[r2SCAN] CsEuCr2O8 (space group P-3m1, #164): 300 K effective density of valence-band states N_V = 1.1e+21 per cm³, energy separation to the next valence band of the same spin = 0.00 eV, absolute energy difference between the majority- and minority-spin VBMs = 0.37 eV
[r2SCAN+U+rVV10] RbSrMnCl5 (space group C2/c): 300 K effective density of valence-band states N_V = 6.3e+19 per cm³, energy separation to the next valence band of the same spin = 0.03 eV, absolute energy difference between the majority- and minority-spin VBMs = 0.70 eV